Relaxed structures from a DFT study of a Si vacancy near the interface of SiO2 on Si0.75Ge0.25(110) strained to Si

They can include metastable forms and reference structures, such as a clean host or a free molecule. Learned potentials proposed many of the starting structures, and made any amorphous part.

A periodic cell (Ge24H6O73Si127, charge -2, net moment 2 μB), relaxed in r2SCAN:
230
Lattice="10.8886 0 0 0 11.5491 0 -0.1192 0.8476 31.2664" pbc="T T T"
Si 1.493 0.304 0.647
Si 7.937 2.142 0.647
Si 1.508 4.081 0.564
Si 7.97 6.06 0.649
Si 2.868 6.02 0.689
Si 1.464 7.88 0.68
Si 2.728 9.863 0.734
Si 2.901 2.185 0.793
Si 6.683 4.115 0.848
Si 8.073 9.914 0.828
Si 6.631 0.196 0.862
Si 6.71 8.015 0.87
Si 0.003 0.277 2.527
Si 9.495 2.177 2.469
Si 0.019 4.097 2.47
Si 9.495 6.003 2.482
Ge 0.017 7.928 2.597
Si 9.535 9.899 2.645
Si 4.023 6.025 2.724
Si 3.988 9.881 2.723
Si 5.352 0.223 2.796
Si 4.044 2.157 2.807
Ge 5.403 4.102 2.823
Ge 5.396 7.97 2.823
Si 8.161 2.164 4.481
Si 1.279 4.138 4.507
Si 8.202 6.021 4.517
Si 1.231 0.241 4.571
Si 6.789 0.257 4.637
Si 2.673 6.017 4.625
Si 1.3 7.911 4.642
Ge 8.191 9.864 4.638
Ge 2.608 2.173 4.669
Si 6.86 4.101 4.67
Si 6.815 7.915 4.714
Ge 2.644 9.874 4.668
Si 10.83 0.203 6.539
Ge 9.462 2.149 6.5
Ge -0.016 4.127 6.521
Si 9.497 6.067 6.493
Si 5.454 0.229 6.578
Ge 4.08 2.189 6.613
Si 5.468 4.134 6.556
Si 4.035 6.001 6.561
Si 0.016 7.928 6.615
Si 5.414 7.915 6.613
Si 9.512 9.828 6.63
Si 4.085 9.862 6.598
Ge 8.097 6.044 8.44
Ge 1.351 0.232 8.481
Si 6.798 0.24 8.505
Si 2.681 2.202 8.542
Si 8.105 2.188 8.482
Si 1.391 4.147 8.471
Si 6.729 4.095 8.523
Si 1.438 7.863 8.526
Si 2.731 9.82 8.534
Si 8.098 9.826 8.533
Si 6.648 7.937 8.63
Ge 2.971 5.947 8.735
Si 4.041 2.248 10.443
Si 9.502 2.212 10.387
Si 0.031 4.099 10.395
Ge 5.217 4.349 10.378
Ge 9.554 6.059 10.397
Si 0.055 8.002 10.436
Si 9.524 9.876 10.412
Ge 5.387 11.805 10.44
Si 10.84 11.816 10.435
Si 4.052 9.81 10.49
Si 5.237 7.779 10.578
Ge 2.991 6.191 12.045
Si 8.094 2.25 12.279
Si 1.452 4.248 12.279
Si 6.697 4.152 12.313
Si 1.357 11.848 12.342
Si 2.684 2.241 12.357
Ge 8.117 6.067 12.37
Si 1.377 7.985 12.394
Si 6.708 8 12.414
Si 2.693 9.924 12.411
Ge 8.151 9.896 12.372
Si 6.786 11.856 12.378
Ge 9.538 2.287 14.191
Si 0.072 4.21 14.212
Si 4.068 2.208 14.269
Si 5.421 4.125 14.292
Ge 4.071 6.107 14.272
Si 9.544 6.088 14.278
Si -0.003 7.998 14.312
Si 9.504 9.884 14.348
Ge 0.008 11.82 14.315
Si 5.426 11.854 14.303
Si 5.436 8.043 14.402
Si 4.046 9.94 14.372
Si 1.466 4.132 16.117
Si 2.787 2.197 16.229
Ge 8.229 2.237 16.23
Si 6.75 4.121 16.222
Si 2.744 6.062 16.24
Ge 8.095 6.079 16.179
Si 8.102 9.938 16.243
Si 6.782 11.863 16.228
Ge 1.316 7.994 16.335
Si 1.355 11.881 16.308
Si 6.713 8.051 16.382
Si 2.714 9.951 16.355
Si 0.204 4.218 18.037
Si 9.528 5.96 18.039
Si 4.128 2.207 18.178
Si 9.68 2.353 18.152
Si 5.459 4.136 18.19
Si 4.042 6.011 18.179
Si 10.674 7.998 18.225
Si 9.425 9.999 18.154
Si -0.018 11.841 18.242
Si 5.469 11.823 18.181
Si 5.3 7.967 18.342
Si 4.012 10.001 18.353
H 3.221 2.199 19.369
O 8.651 2.77 19.384
O 8.633 5.524 19.371
O 1.065 4.362 19.464
O 6.432 11.751 19.532
O 6.399 4.132 19.564
O 3.152 5.99 19.577
O 8.539 10.128 19.557
O 0.869 11.618 19.625
O 6.097 7.689 19.795
O 3.151 10.304 19.754
Si 7.974 4.146 19.913
Si 1.93 5.357 20.407
Si 7.429 10.878 20.445
Si 0.293 7.944 20.497
Si 1.788 10.67 20.56
O 1.035 6.572 20.991
O 1.093 9.274 20.986
H 9.872 7.974 21.18
Si 6.114 8.21 21.312
O 6.661 9.733 21.306
O 8.24 4.137 21.491
O 8.084 11.907 21.515
O 2.492 4.525 21.672
O 4.638 8.241 22.005
O 1.978 11.469 21.952
O 6.986 7.232 22.298
O 3.103 2.116 22.601
O 4.952 3.999 22.58
Si 3.354 3.708 22.732
Si 8.719 4.606 22.934
Si 7.698 0.841 23.003
O 6.602 2.021 23.015
O 9.186 6.164 23.014
Si 2.09 0.985 23.154
O 9.964 3.722 23.441
Si 8.106 7.284 23.482
O 0.709 1.692 23.632
Si 6.083 3.427 23.603
Si 4.458 8.348 23.608
O 8.429 8.877 23.663
O 9.028 1.281 23.784
O 7.372 4.381 23.834
O 7.017 11.173 23.789
O 3.218 9.291 23.992
Si 10.212 2.297 24.173
O 4.125 6.873 24.216
O 2.932 4.075 24.267
O 5.831 8.928 24.262
Si 7.239 9.72 24.413
O 2.682 11.788 24.473
H 0.387 9.201 24.829
O 0.794 10.069 24.841
O 5.336 3.28 25.046
O 7.833 6.86 25.048
Si 2.393 10.274 24.98
Si 3.888 3.806 25.558
Si 3.61 6.705 25.748
O 10.132 2.547 25.781
O 2.006 6.966 25.846
O 7.613 9.933 25.973
O 10.294 7.166 26.127
O 9.08 4.89 26.336
O 4 5.24 26.315
Si 8.813 6.485 26.288
O 3.249 2.688 26.515
O 2.873 10.031 26.514
H 6.696 12.262 26.504
O 4.37 7.85 26.585
Si 0.81 7.037 26.934
Si 9.468 3.444 26.957
Si 6.787 10.892 27.004
O 5.321 10.276 27.175
Si 4.08 9.279 27.291
O 8.133 2.8 27.621
O 8.137 7.044 27.64
O 1.375 1.308 27.801
O 0.882 5.753 27.883
O 1.024 8.303 27.899
Si 2.653 2.279 27.95
O 10.483 3.586 28.212
O 7.491 10.868 28.457
O 9.872 12.024 28.567
O 2.183 3.632 28.712
O 9.697 9.424 28.716
O 3.753 1.483 28.833
Si 0.8 4.461 28.833
O 3.869 8.896 28.849
O 7.383 4.95 28.906
Si 7.455 3.352 28.994
Si 7.425 6.549 29.002
Si 0.548 12.122 28.979
O 5.931 2.838 29.071
O 5.917 7.145 29.075
Si 0.371 9.179 29.076
O 1.125 10.613 29.127
Si 8.944 10.804 29.116
Si 4.806 2.057 29.923
Si 4.765 7.984 29.86
O 8.309 2.906 30.306
O 8.314 6.974 30.297
O 0.674 1.326 30.404
O 0.557 4.862 30.375
O 0.49 8.508 30.533
O 3.766 6.972 30.635
O 8.867 10.887 30.717
O 5.529 0.895 30.778
O 3.99 3.037 30.913
O 5.517 8.984 30.876
H 3.547 10.73 30.853
H 5.606 5.011 30.981

A periodic cell (Ge24H6O73Si127, charge -1, net moment 1 μB), relaxed in r2SCAN:
230
Lattice="10.8886 0 0 0 11.5491 0 -0.1192 0.8476 31.2664" pbc="T T T"
Si 1.482 0.282 0.644
Si 7.921 2.118 0.64
Si 1.498 4.059 0.56
Si 2.854 5.998 0.689
Si 7.951 6.036 0.651
Si 1.452 7.86 0.672
Si 2.716 9.84 0.731
Si 2.889 2.162 0.79
Si 6.665 4.089 0.844
Si 8.059 9.891 0.826
Si 6.615 0.172 0.853
Si 6.695 7.992 0.874
Si 10.875 0.247 2.525
Si 9.48 2.148 2.462
Si 0 4.069 2.46
Si 9.479 5.978 2.481
Ge 0.002 7.902 2.589
Si 9.518 9.87 2.647
Si 4.011 6 2.725
Si 3.973 9.855 2.722
Si 5.338 0.195 2.792
Si 4.026 2.128 2.807
Ge 5.385 4.073 2.819
Ge 5.381 7.945 2.832
Si 8.147 2.135 4.472
Si 1.258 4.107 4.494
Si 8.185 5.993 4.515
Si 1.204 0.201 4.574
Si 6.776 0.228 4.63
Si 2.65 5.985 4.617
Si 1.281 7.884 4.635
Ge 8.172 9.832 4.64
Ge 2.583 2.138 4.665
Si 6.846 4.073 4.661
Si 6.799 7.885 4.725
Ge 2.628 9.844 4.667
Ge 9.451 2.115 6.486
Si 5.458 4.099 6.547
Ge 10.851 4.099 6.502
Si 4.022 5.965 6.544
Si 9.474 6.04 6.493
Si 10.796 11.706 6.544
Si 5.444 0.202 6.57
Ge 4.066 2.158 6.598
Si -0.005 7.899 6.606
Si 5.385 7.882 6.622
Si 4.071 9.838 6.595
Si 9.466 9.778 6.649
Si 1.376 4.112 8.442
Ge 8.076 6.008 8.449
Si 8.113 2.148 8.473
Si 2.674 2.172 8.527
Si 6.73 4.044 8.506
Si 1.423 7.852 8.512
Si 2.718 9.806 8.528
Ge 1.333 11.76 8.472
Si 6.793 11.755 8.494
Si 8.037 9.761 8.566
Ge 2.929 5.918 8.691
Si 6.553 7.842 8.681
Si 4.043 2.205 10.423
Si 9.512 2.212 10.378
Si 0.041 4.109 10.372
Ge 5.231 4.281 10.354
Ge 9.55 6.059 10.394
Si 0.047 8.007 10.42
Si 9.508 9.873 10.409
Ge 5.408 11.783 10.436
Si 10.835 11.812 10.43
Si 4.014 9.829 10.502
Si 5.112 7.761 10.719
Ge 3.055 6.341 12.099
Si 1.537 4.3 12.202
Si 1.343 0.35 12.343
Si 2.714 2.264 12.347
Si 8.112 2.253 12.269
Si 6.706 4.144 12.298
Ge 8.122 6.064 12.369
Si 1.376 8.071 12.372
Ge 8.15 9.899 12.371
Si 2.695 9.999 12.431
Si 6.796 11.863 12.379
Si 6.709 7.994 12.46
Ge 9.581 2.332 14.161
Si 0.14 4.264 14.17
Si 4.082 2.226 14.269
Si 5.452 4.129 14.285
Ge 4.142 6.136 14.301
Si 9.565 6.106 14.265
Si 0.02 8.014 14.314
Si 9.52 9.899 14.34
Ge 0.014 11.846 14.32
Si 5.448 11.877 14.307
Si 4.06 9.971 14.387
Si 5.47 8.086 14.452
Si 1.487 4.152 16.103
Si 2.804 2.215 16.227
Ge 8.277 2.279 16.212
Si 6.777 4.144 16.218
Si 2.757 6.084 16.231
Ge 8.126 6.099 16.176
Si 8.137 9.965 16.246
Si 6.826 11.897 16.216
Ge 1.335 8.018 16.339
Si 1.366 11.902 16.31
Si 6.755 8.077 16.414
Si 2.73 9.978 16.366
Si 0.227 4.238 18.03
Si 9.552 5.978 18.04
Si 4.154 2.226 18.172
Si 9.706 2.374 18.153
Si 5.483 4.157 18.187
Si 4.07 6.034 18.168
Si 10.696 8.014 18.228
Si 9.451 10.018 18.165
Si 5.508 11.849 18.172
Si 0.004 11.861 18.253
Si 5.325 7.989 18.358
Si 4.043 10.03 18.355
H 3.247 2.212 19.361
O 8.664 2.795 19.368
O 1.099 4.373 19.445
O 8.649 5.545 19.363
O 6.463 11.769 19.522
O 6.419 4.154 19.558
O 3.166 6.011 19.551
O 8.552 10.133 19.555
O 0.903 11.636 19.622
O 6.101 7.693 19.809
O 3.194 10.347 19.753
Si 7.993 4.167 19.916
Si 1.958 5.367 20.398
Si 7.444 10.888 20.45
Si 0.327 7.957 20.501
Si 1.824 10.691 20.564
O 1.059 6.577 20.982
O 1.144 9.282 20.964
H 9.907 7.997 21.185
Si 6.118 8.222 21.328
O 6.664 9.746 21.297
O 8.265 4.154 21.488
O 8.1 11.913 21.516
O 2.527 4.531 21.652
O 4.641 8.256 22.012
O 1.994 11.479 21.958
O 6.993 7.243 22.305
O 3.119 2.122 22.596
O 4.972 4.003 22.576
Si 3.374 3.713 22.728
Si 8.734 4.615 22.941
Si 7.714 0.846 23.008
O 6.618 2.025 23.013
O 9.193 6.176 23.021
Si 2.107 0.996 23.162
O 9.978 3.73 23.443
Si 8.109 7.29 23.496
O 0.727 1.705 23.636
Si 6.096 3.428 23.606
Si 4.457 8.357 23.618
O 8.431 8.882 23.678
O 9.048 1.286 23.779
O 7.385 4.384 23.833
O 7.032 11.178 23.793
O 3.215 9.296 24
Si 10.227 2.304 24.175
O 4.127 6.879 24.217
O 2.943 4.082 24.258
O 5.831 8.94 24.267
Si 7.241 9.728 24.427
O 2.699 11.796 24.478
O 0.795 10.097 24.843
H 0.374 9.236 24.868
O 5.342 3.28 25.044
Si 2.395 10.285 24.988
O 7.827 6.858 25.055
Si 3.891 3.806 25.554
Si 3.607 6.702 25.747
O 10.137 2.548 25.783
O 2.001 6.955 25.843
O 7.606 9.94 25.987
O 10.288 7.158 26.132
O 9.069 4.883 26.34
O 4.002 5.238 26.313
Si 8.806 6.479 26.294
O 3.243 2.687 26.506
O 2.87 10.034 26.523
H 6.672 12.261 26.524
O 4.362 7.847 26.589
Si 0.807 7.028 26.932
Si 9.464 3.438 26.957
Si 6.774 10.89 27.023
O 5.315 10.263 27.205
Si 4.069 9.271 27.302
O 8.129 2.789 27.62
O 8.131 7.034 27.648
O 1.368 1.299 27.798
Si 2.647 2.272 27.941
O 0.88 5.748 27.887
O 1.02 8.299 27.891
O 10.476 3.58 28.215
O 7.483 10.866 28.474
O 9.865 12.015 28.575
O 2.178 3.621 28.711
O 9.691 9.414 28.717
O 3.745 1.472 28.823
Si 0.796 4.452 28.829
O 7.376 4.936 28.916
O 3.851 8.876 28.859
Si 7.45 3.336 28.992
Si 7.416 6.535 29.006
Si 0.543 12.112 28.976
O 5.926 2.822 29.076
O 5.908 7.13 29.085
Si 0.366 9.169 29.07
O 1.12 10.603 29.131
Si 8.939 10.793 29.121
Si 4.796 2.039 29.917
Si 4.75 7.964 29.864
O 8.302 2.886 30.307
O 8.303 6.957 30.306
O 0.67 1.313 30.405
O 0.552 4.847 30.375
O 0.484 8.49 30.526
O 3.756 6.947 30.642
O 8.867 10.865 30.727
O 5.513 0.872 30.773
O 3.98 3.011 30.917
O 5.493 8.961 30.893
H 3.542 10.71 30.858
H 5.585 4.988 30.981

A periodic cell (Ge24H6O73Si127, charge -4), relaxed in r2SCAN:
230
Lattice="10.8886 0 0 0 11.5491 0 -0.1192 0.8476 31.2664" pbc="T T T"
Si 1.506 4.111 0.577
Si 1.488 0.333 0.662
Si 7.937 2.176 0.667
Si 2.87 6.046 0.708
Si 7.975 6.09 0.658
Si 1.462 7.904 0.696
Si 2.724 9.89 0.748
Si 2.895 2.216 0.806
Si 8.073 9.945 0.842
Si 6.631 0.229 0.877
Si 6.684 4.149 0.87
Si 6.712 8.043 0.877
Si 0.001 0.314 2.541
Si 9.491 2.215 2.488
Si 0.024 4.131 2.489
Si 9.492 6.033 2.493
Ge 0.015 7.959 2.611
Si 4.016 6.057 2.748
Si 3.989 9.912 2.732
Si 9.533 9.934 2.656
Si 5.345 0.26 2.804
Si 4.041 2.197 2.817
Ge 5.405 4.139 2.849
Ge 5.396 7.999 2.828
Si 8.155 2.203 4.508
Si 1.285 4.176 4.532
Si 8.199 6.052 4.534
Si 1.246 0.282 4.578
Ge 8.177 9.91 4.644
Si 6.775 0.3 4.65
Ge 2.618 2.215 4.689
Si 6.848 4.14 4.712
Si 2.685 6.054 4.668
Si 1.301 7.944 4.656
Si 6.813 7.95 4.723
Ge 2.648 9.907 4.679
Si 10.855 0.25 6.545
Ge 9.47 2.181 6.519
Si 9.496 6.097 6.506
Si 5.446 0.265 6.599
Ge 4.08 2.233 6.647
Ge -0.006 4.162 6.551
Si 5.465 4.181 6.62
Si 4.023 6.049 6.636
Si 5.425 7.949 6.632
Si -0.014 7.983 6.604
Si 4.085 9.89 6.614
Si 9.516 9.891 6.621
Ge 8.082 6.068 8.445
Ge 1.381 0.279 8.496
Si 6.79 0.273 8.528
Si 8.087 2.227 8.49
Si 1.409 4.216 8.508
Si 1.396 7.916 8.503
Si 8.113 9.877 8.518
Si 2.696 2.266 8.592
Si 6.709 4.122 8.604
Si 6.684 8.001 8.635
Si 2.732 9.848 8.553
Ge 2.949 6.07 8.841
Si 9.494 2.209 10.39
Si 0.013 4.096 10.409
Ge 9.547 6.065 10.401
Si 0.035 8.019 10.435
Si 9.518 9.892 10.415
Ge 5.338 11.814 10.448
Si 10.845 11.825 10.439
Si 4.101 2.325 10.47
Ge 5.172 4.528 10.463
Si 5.213 7.657 10.478
Si 4.117 9.752 10.474
Ge 2.93 6.082 11.935
Si 2.678 2.228 12.344
Si 8.103 2.229 12.3
Si 6.718 4.111 12.306
Si 1.392 4.206 12.322
Si 6.679 7.989 12.327
Si 1.383 11.814 12.333
Ge 8.099 6.058 12.37
Si 1.378 7.931 12.381
Si 2.703 9.872 12.373
Ge 8.13 9.878 12.37
Si 6.778 11.843 12.367
Ge 9.535 2.232 14.21
Si 0.03 4.167 14.24
Ge 4.042 6.073 14.191
Si 4.062 2.193 14.261
Si 5.424 4.106 14.273
Si 9.535 6.072 14.272
Si -0.012 7.982 14.297
Si 5.421 8.007 14.339
Si 4.04 9.909 14.346
Si 9.494 9.862 14.339
Ge 0.024 11.783 14.311
Si 5.411 11.831 14.291
Si 1.463 4.115 16.119
Si 2.783 2.178 16.225
Ge 8.205 2.197 16.231
Si 6.739 4.096 16.214
Si 2.758 6.041 16.204
Ge 8.081 6.061 16.173
Si 8.082 9.91 16.234
Si 6.753 11.829 16.23
Ge 1.319 7.97 16.314
Si 6.683 8.024 16.345
Si 2.719 9.926 16.343
Si 1.362 11.855 16.307
Si 0.193 4.199 18.027
Si 9.518 5.944 18.029
Si 9.667 2.332 18.138
Si 9.414 9.98 18.136
Si 4.121 2.191 18.177
Si 5.458 4.117 18.181
Si 4.033 5.988 18.158
Si 10.67 7.981 18.207
Si -0.027 11.823 18.225
Si 5.448 11.797 18.182
Si 5.287 7.946 18.32
Si 3.998 9.975 18.349
H 3.223 2.192 19.377
O 8.655 2.751 19.396
O 8.639 5.508 19.383
O 1.031 4.345 19.48
O 6.413 11.731 19.543
O 6.395 4.118 19.569
O 3.143 5.959 19.567
O 8.543 10.117 19.56
O 0.839 11.604 19.633
O 6.094 7.675 19.786
O 3.123 10.27 19.757
Si 7.972 4.128 19.902
Si 1.912 5.347 20.392
Si 7.425 10.862 20.435
Si 0.275 7.932 20.477
Si 1.761 10.65 20.551
O 1.031 6.569 20.989
O 1.058 9.264 21.004
H 9.857 7.947 21.174
Si 6.112 8.197 21.294
O 6.67 9.716 21.315
O 8.227 4.116 21.491
O 8.074 11.894 21.516
O 2.472 4.523 21.675
O 4.638 8.234 22
O 1.96 11.456 21.951
O 6.974 7.218 22.298
O 3.084 2.111 22.605
O 4.937 3.991 22.578
Si 3.336 3.705 22.724
Si 8.708 4.594 22.924
Si 7.685 0.833 22.996
O 6.584 2.009 23.02
O 9.178 6.152 23.013
Si 2.071 0.975 23.144
O 9.953 3.716 23.445
Si 8.098 7.274 23.472
O 0.691 1.68 23.639
Si 6.071 3.421 23.597
Si 4.458 8.343 23.598
O 8.426 8.867 23.654
O 9.009 1.28 23.79
O 7.362 4.373 23.832
O 7.008 11.166 23.791
O 3.222 9.291 23.986
Si 10.196 2.292 24.177
O 4.117 6.872 24.214
O 2.922 4.075 24.264
O 5.828 8.918 24.263
Si 7.237 9.711 24.404
O 2.67 11.785 24.468
H 0.403 9.177 24.785
O 0.795 10.05 24.842
O 5.327 3.284 25.044
O 7.828 6.857 25.043
Si 2.393 10.271 24.973
Si 3.877 3.808 25.553
Si 3.601 6.71 25.746
O 10.116 2.547 25.785
O 1.997 6.978 25.843
O 7.621 9.924 25.962
O 10.287 7.173 26.121
O 9.076 4.896 26.338
O 3.986 5.243 26.31
Si 8.805 6.492 26.287
O 3.243 2.69 26.512
O 2.878 10.036 26.507
H 6.709 12.257 26.48
O 4.364 7.851 26.582
Si 0.802 7.05 26.934
Si 9.461 3.451 26.964
Si 6.797 10.89 26.99
O 5.328 10.278 27.152
Si 4.084 9.285 27.287
O 8.127 2.813 27.631
O 8.131 7.059 27.634
O 1.374 1.321 27.802
O 0.874 5.763 27.875
O 1.014 8.317 27.895
Si 2.652 2.292 27.955
O 10.484 3.597 28.21
O 7.496 10.875 28.441
O 9.873 12.037 28.564
O 2.182 3.652 28.7
O 9.698 9.44 28.719
O 3.755 1.502 28.834
Si 0.797 4.477 28.838
O 3.875 8.915 28.844
O 7.38 4.971 28.889
Si 7.446 3.374 29.005
Si 7.42 6.569 29.005
Si 0.548 12.137 28.986
O 5.919 2.867 29.066
O 5.91 7.164 29.065
Si 0.372 9.194 29.082
O 1.126 10.627 29.114
Si 8.943 10.82 29.12
Si 4.802 2.084 29.934
Si 4.769 8.007 29.868
O 8.3 2.936 30.312
O 8.31 6.995 30.292
O 0.678 1.344 30.403
O 0.559 4.887 30.373
O 0.498 8.525 30.534
O 3.765 7.004 30.639
O 8.856 10.913 30.714
O 5.537 0.928 30.778
O 3.976 3.065 30.908
O 5.535 9.014 30.861
H 3.529 10.76 30.853
H 5.613 5.04 30.995

A periodic cell (Ge24H6O73Si127, charge -3, net moment 1 μB), relaxed in r2SCAN:
230
Lattice="10.8886 0 0 0 11.5491 0 -0.1192 0.8476 31.2664" pbc="T T T"
Si 1.498 4.095 0.57
Si 1.483 0.318 0.655
Si 7.928 2.158 0.658
Si 2.861 6.031 0.699
Si 7.963 6.073 0.656
Si 1.455 7.891 0.684
Si 2.717 9.876 0.741
Si 2.889 2.201 0.799
Si 8.066 9.93 0.834
Si 6.622 0.212 0.87
Si 6.673 4.13 0.864
Si 6.703 8.028 0.871
Si -0.007 0.294 2.535
Si 9.483 2.195 2.48
Si 0.012 4.112 2.478
Si 9.484 6.016 2.489
Ge 0.006 7.943 2.6
Si 4.01 6.042 2.735
Si 3.981 9.895 2.727
Si 9.524 9.916 2.651
Si 5.336 0.244 2.798
Si 4.03 2.177 2.813
Ge 5.393 4.12 2.841
Ge 5.389 7.983 2.824
Si 8.148 2.187 4.496
Si 1.274 4.156 4.517
Si 8.188 6.034 4.525
Si 1.231 0.254 4.575
Si 6.768 0.284 4.64
Si 2.67 6.034 4.644
Si 1.289 7.926 4.645
Ge 8.165 9.894 4.637
Ge 2.602 2.191 4.681
Si 6.839 4.122 4.699
Si 6.805 7.933 4.717
Ge 2.639 9.885 4.672
Si 10.835 0.223 6.542
Ge 9.467 2.161 6.505
Ge -0.015 4.144 6.535
Si 9.486 6.078 6.497
Si 5.441 0.247 6.588
Ge 4.074 2.212 6.629
Si 5.458 4.159 6.604
Si 4.009 6.023 6.601
Si 5.403 7.925 6.617
Si 10.858 7.967 6.592
Si 4.077 9.875 6.606
Si 9.489 9.862 6.621
Ge 8.084 6.032 8.444
Si 6.789 0.248 8.514
Ge 1.365 0.27 8.488
Si 8.104 2.193 8.481
Si 1.404 4.202 8.483
Si 1.379 7.904 8.485
Si 2.711 9.838 8.534
Si 8.085 9.838 8.531
Si 2.693 2.25 8.571
Si 6.719 4.079 8.579
Si 6.648 7.935 8.628
Ge 2.926 6.057 8.779
Si 9.507 2.21 10.387
Si 0.028 4.104 10.395
Ge 5.226 4.441 10.448
Ge 9.55 6.064 10.398
Si 0.037 8.017 10.428
Si 9.513 9.884 10.411
Ge 5.363 11.803 10.444
Si 10.843 11.82 10.437
Si 4.091 2.294 10.456
Si 4.054 9.783 10.482
Si 5.215 7.734 10.556
Ge 2.983 6.192 11.983
Si 2.695 2.246 12.346
Si 8.125 2.218 12.301
Si 6.734 4.09 12.316
Si 1.453 4.25 12.276
Si 1.373 11.847 12.338
Ge 8.115 6.036 12.375
Si 1.366 7.975 12.387
Si 6.699 7.967 12.397
Si 2.689 9.912 12.401
Ge 8.136 9.876 12.37
Si 6.785 11.84 12.374
Ge 9.567 2.257 14.201
Si 0.078 4.197 14.211
Ge 4.065 6.086 14.233
Si 4.071 2.202 14.266
Si 5.436 4.111 14.281
Si 9.55 6.076 14.275
Si -0.008 7.992 14.308
Si 9.5 9.87 14.344
Ge 0.026 11.795 14.319
Si 5.424 11.843 14.299
Si 5.43 8.021 14.389
Si 4.049 9.925 14.361
Si 1.474 4.123 16.116
Si 2.791 2.185 16.228
Ge 8.233 2.225 16.226
Si 6.751 4.109 16.221
Si 2.761 6.049 16.225
Ge 8.097 6.069 16.176
Si 8.098 9.929 16.24
Si 6.779 11.854 16.227
Ge 1.326 7.98 16.324
Si 1.369 11.861 16.311
Si 6.709 8.04 16.372
Si 2.727 9.935 16.354
Si 0.206 4.21 18.029
Si 9.53 5.952 18.034
Si 9.682 2.343 18.146
Si 9.427 9.991 18.147
Si 4.131 2.2 18.179
Si 5.468 4.127 18.189
Si 4.047 6 18.171
Si 10.68 7.99 18.215
Si -0.014 11.832 18.235
Si 5.469 11.814 18.18
Si 5.303 7.957 18.337
Si 4.017 9.989 18.353
H 3.23 2.195 19.375
O 8.661 2.761 19.391
O 8.642 5.517 19.376
O 1.057 4.355 19.468
O 6.431 11.743 19.537
O 6.405 4.123 19.571
O 3.156 5.976 19.575
O 8.545 10.12 19.559
O 0.862 11.613 19.631
O 6.101 7.679 19.797
O 3.149 10.295 19.757
Si 7.982 4.137 19.909
Si 1.927 5.353 20.398
Si 7.432 10.87 20.441
Si 0.293 7.939 20.486
Si 1.784 10.662 20.556
O 1.039 6.571 20.989
O 1.088 9.269 20.992
H 9.874 7.964 21.178
Si 6.114 8.206 21.308
O 6.668 9.726 21.311
O 8.247 4.129 21.492
O 8.085 11.899 21.516
O 2.484 4.523 21.673
O 4.636 8.244 22.002
O 1.973 11.464 21.954
O 6.975 7.227 22.306
O 3.099 2.114 22.605
O 4.947 3.997 22.578
Si 3.348 3.707 22.728
Si 8.718 4.604 22.932
Si 7.696 0.84 22.998
O 6.597 2.018 23.012
O 9.182 6.164 23.018
Si 2.083 0.982 23.151
O 9.964 3.727 23.45
Si 8.098 7.281 23.484
O 0.704 1.691 23.637
Si 6.079 3.425 23.598
Si 4.454 8.35 23.603
O 8.423 8.874 23.665
O 9.023 1.288 23.782
O 7.369 4.379 23.831
O 7.017 11.175 23.793
O 3.211 9.289 23.988
Si 10.207 2.3 24.177
O 4.12 6.875 24.214
O 2.929 4.077 24.265
O 5.822 8.935 24.264
Si 7.233 9.721 24.413
O 2.676 11.787 24.473
H 0.392 9.193 24.796
O 0.79 10.064 24.844
O 5.333 3.282 25.043
Si 2.389 10.273 24.977
O 7.823 6.859 25.05
Si 3.884 3.808 25.555
Si 3.603 6.708 25.746
O 10.122 2.547 25.785
O 1.999 6.969 25.844
O 7.607 9.932 25.973
O 10.286 7.166 26.122
O 9.07 4.891 26.338
O 3.995 5.243 26.311
Si 8.804 6.487 26.29
O 3.247 2.69 26.512
O 2.873 10.035 26.511
H 6.684 12.261 26.494
O 4.364 7.852 26.582
Si 0.801 7.044 26.932
Si 9.459 3.446 26.962
Si 6.782 10.893 27.003
O 5.319 10.274 27.181
Si 4.075 9.28 27.293
O 8.126 2.804 27.628
O 8.132 7.052 27.641
O 1.37 1.317 27.799
O 0.873 5.761 27.881
O 1.011 8.315 27.889
Si 2.649 2.287 27.951
O 10.479 3.593 28.211
O 7.489 10.881 28.452
O 9.869 12.034 28.566
O 2.179 3.645 28.702
O 9.691 9.436 28.717
O 3.748 1.493 28.833
Si 0.794 4.471 28.835
O 3.858 8.897 28.848
O 7.373 4.96 28.895
Si 7.444 3.362 29.001
Si 7.416 6.558 29.005
Si 0.545 12.132 28.98
O 5.918 2.852 29.069
O 5.907 7.153 29.071
Si 0.366 9.188 29.075
O 1.121 10.622 29.117
Si 8.939 10.817 29.119
Si 4.797 2.07 29.929
Si 4.758 7.991 29.865
O 8.297 2.922 30.311
O 8.305 6.979 30.297
O 0.673 1.336 30.402
O 0.552 4.874 30.373
O 0.49 8.515 30.527
O 3.76 6.982 30.639
O 8.858 10.902 30.717
O 5.525 0.91 30.778
O 3.975 3.049 30.911
O 5.516 8.997 30.867
H 3.529 10.746 30.853
H 5.6 5.022 30.992
